r²SCAN+rVV10 run on C₂₀H₁₄CuO₁₀ (P1̄) finished: magnetisation = 0.028 T
r²SCAN run on EuMn₂GeN (Cmcm) finished: magnetisation = 0.94 T, spin polarisation at Fermi level = 81 %
r²SCAN run on Sc5HfIn2 (Pbam) finished: magnetisation = 0.27 T, spin polarisation at Fermi level = 41 %
r²SCAN run on NbV₂Pt₉ (P4/mmm) finished: magnetisation = 0.23 T, spin polarisation at Fermi level = 58 %
r²SCAN+U+rVV10 run on KTl₂TiCl₆ (P1̄) finished: magnetisation = 0.041 T
r²SCAN run on Fe₂RhCu (I4/mmm) finished: magnetisation = 1.60 T, spin polarisation at Fermi level = -42 %
r²SCAN+rVV10 run on C₆H₆CeNO₈S (P1̄) finished: magnetisation = 0.049 T
r²SCAN run on Gd₂Co₁₂P₇ (P6̄) finished: magnetisation = 1.08 T, spin polarisation at Fermi level = 76 %
r²SCAN+U run on BaMg₄Mn₆O₁₅ (Im3̄m) finished: magnetisation = 0.91 T, spin polarisation at Fermi level = 100 %
r²SCAN+U run on Rb₂Pu₃ZrO₁₂ (R3̄) finished: magnetisation = 0.21 T
r²SCAN+U run on Rb₂UI₂Br₄ (C2/m) finished: magnetisation = 0.063 T
r²SCAN run on Ni₃Cu (P6̄m2) finished: magnetisation = 0.54 T, spin polarisation at Fermi level = -64 %